{"compound": "B for Ge in plane 1 (site 3, with 1 Ti, 2 Ge and 1 Si as neighbours) at a contact of amorphous Ti0.33(Si,Ge)0.67 on Si0.5Ge0.5, sample 2", "method": "a tunnelling model on r²SCAN (our DFT code, unrelaxed)", "log10 of the specific contact resistance in Ω cm²": -9.29}
{"compound": "O/Pd(111) system at an applied strain of -1.3%", "method": "BEEF-vdW (Quantum ESPRESSO, free layers: 2, k points: 12, layers: 4)", "adsorption energy of oxygen at a coverage of 1/4 ML [eV]": -1.12, "differential adsorption energy of oxygen on going from 1/4 to 1/2 monolayer [eV]": -0.347, "differential Ead of O (θ from 1/2 to 1 ML) [eV]": 0.902, "O–surface stretching frequency at 1/4 ML [1/cm]": 446}
{"compound": "Σ27(115) grain boundary in Rh with Cl in hole 1 and O in hole 3 and Si for its tight atom", "method": "r²SCAN (our DFT code, on a learned potential's structure, coarse mesh)", "GB segregation energy E_seg per defect [eV]": -1.39, "specific grain-boundary energy [J m⁻²]": -2.11}
{"compound": "the insertion of SiH(OH) into H3Si-PH2", "method": "r²SCAN (PySCF)", "binding energy Eb of the complex [kJ mol⁻¹]": 49.84, "barrier to insertion [kJ mol⁻¹]": -12.40, "reaction energy E_rxn [kJ mol⁻¹]": -193.80}
{"compound": "O/Cu(111) system at an applied strain of +1%", "method": "BEEF-vdW (VASP)", "adsorption energy of oxygen at a coverage of 1/4 ML [eV]": -1.44, "differential adsorption energy of oxygen on going from 1/4 to 1/2 monolayer [eV]": -0.143, "differential Ead of O (θ from 1/2 to 1 ML) [eV]": 1.16, "work-function change Δφ at 1/4 monolayer [eV]": 1.1, "O–surface stretching frequency at 1/4 ML [1/cm]": 430}
{"compound": "oxygen adsorbed on a single atomic layer of titanium on iridium (111) subjected to +4% strain", "method": "HSE06 (our DFT code)", "adsorption energy of oxygen at a coverage of 1/4 ML [eV]": -7.06, "work-function change Δφ at 1/4 monolayer [eV]": 0.50}
{"compound": "O/Ru(0001) (3 L O2 at 300 K)", "method": "kinetic Monte Carlo on the mean of r²SCAN and BEEF-vdW", "oxygen coverage θO [ML]": 0.34}
{"compound": "As for Ge in plane 1 (site 6, with 1 Ti, 1 Ge and 2 Si as neighbours) at a contact of amorphous Ti0.50(Si,Ge)0.50 on Si0.5Ge0.5, wide sample 6", "method": "r²SCAN (VASP, relaxed)", "energy of segregation from the bulk [eV]": -1.45, "change in electron barrier height (ΔΦB,n) [eV]": -0.120, "volume increase due to the dopant [Å3]": 1.60}